Computed values

Task: estimate the r2SCAN+rVV10, harmonic result for sulvanite-type copper tantalum telluride.
Answer: lowest r2SCAN vibrational frequency among modes that double the unit cell (negative for an imaginary mode) 37 cm⁻¹, r2SCAN frequency of the highest-lying Γ phonon before the LO-TO correction 226 cm⁻¹, frequency of the lowest-lying optic mode at the Brillouin-zone centre (r²SCAN, imaginary taken as negative) 64 cm⁻¹, mean phonon wavenumber at the r²SCAN level 132 cm⁻¹, r2SCAN-calculated energy of zero-point motion 24.5 meV atom⁻¹ and band-edge frequency ratio f_upper/f_lower of the first phononic bandgap calculated with r2SCAN (1 if no gap exists) 1.04

Q: What does r2SCAN+rVV10, harmonic give for Bi2(SeO3)2(SeO4) (C2/c)?
A: The lowest r2SCAN vibrational frequency among modes that double the unit cell (negative for an imaginary mode) is 22 cm⁻¹, the r2SCAN frequency of the highest-lying Γ phonon before the LO-TO correction is 887 cm⁻¹, the frequency of the lowest-lying optic mode at the Brillouin-zone centre (r²SCAN, imaginary taken as negative) is 44 cm⁻¹, the mean phonon wavenumber at the r²SCAN level is 346 cm⁻¹, the r2SCAN-calculated energy of zero-point motion is 64.3 meV atom⁻¹ and the band-edge frequency ratio f_upper/f_lower of the first phononic bandgap calculated with r2SCAN (1 if no gap exists) is 1.06.

Task: estimate the r2SCAN+rVV10, harmonic result for sulvanite Cu3NbTe4.
Answer: lowest r2SCAN vibrational frequency among modes that double the unit cell (negative for an imaginary mode) 38 cm⁻¹, r2SCAN frequency of the highest-lying Γ phonon before the LO-TO correction 264 cm⁻¹, frequency of the lowest-lying optic mode at the Brillouin-zone centre (r²SCAN, imaginary taken as negative) 65 cm⁻¹, mean phonon wavenumber at the r²SCAN level 139 cm⁻¹, r2SCAN-calculated energy of zero-point motion 25.8 meV atom⁻¹ and band-edge frequency ratio f_upper/f_lower of the first phononic bandgap calculated with r2SCAN (1 if no gap exists) 1.06

Task: estimate the r2SCAN+rVV10, harmonic result for CaCu5-type SrPt5.
Answer: lowest r2SCAN vibrational frequency among modes that double the unit cell (negative for an imaginary mode) 30 cm⁻¹, r2SCAN frequency of the highest-lying Γ phonon before the LO-TO correction 215 cm⁻¹, frequency of the lowest-lying optic mode at the Brillouin-zone centre (r²SCAN, imaginary taken as negative) 66 cm⁻¹, mean phonon wavenumber at the r²SCAN level 120 cm⁻¹, r2SCAN-calculated energy of zero-point motion 22.3 meV atom⁻¹ and upper-to-lower edge frequency ratio of the lowest phonon band gap from dispersion-corrected r2SCAN (1 if no gap) 1

Q: What does r2SCAN+rVV10, harmonic give for AuSbAs (P2_13)?
A: The lowest r2SCAN vibrational frequency among modes that double the unit cell (negative for an imaginary mode) is 35 cm⁻¹, the r2SCAN frequency of the highest-lying Γ phonon before the LO-TO correction is 199 cm⁻¹, the frequency of the lowest-lying optic mode at the Brillouin-zone centre (r²SCAN, imaginary taken as negative) is 54 cm⁻¹, the mean phonon wavenumber at the r²SCAN level is 127 cm⁻¹, the r2SCAN-calculated energy of zero-point motion is 23.5 meV atom⁻¹ and the band-edge frequency ratio f_upper/f_lower of the first phononic bandgap calculated with r2SCAN (1 if no gap exists) is 1.09.